Calculated properties

HSE06 gives Sr4CuAuSb2 (space group #123) (on the lattice of Sr4CuAuBi2) a calculated energy band gap of 0.4 eV.
r2SCAN+rVV10 predicts that Au5GaP (space group #123) has a calculated energy band gap of 0.0 eV.
r2SCAN predicts that Ga4AsTe3 (space group #65) has a volume of 23 Å³/atom.
LC-ωPBE predicts that PbCd3S4 (space group #6) (+0.75% biaxial strain in the (001) plane) has a calculated lowest direct band-gap energy E_dir of 7.168 eV.
PBEsol gives MnNi8Pt2Pd (space group Amm2) a total magnetic moment per atom of 0.8 μB/atom.
AM05 predicts that Sr2BO3Br (space group #150) (remark: without LO-TO splitting) has a maximum zone-center phonon frequency (no LO-TO splitting) of 1247 1/cm.
r2SCAN predicts that In5GaAlAs7 (space group #160) has an enthalpy of formation of -0.1 eV atom⁻¹.
r2SCAN gives MgMnSi (space group #129) (+1.2% uniaxial strain along [001]) (remark: doubtful) a volume of 16 Å³/atom.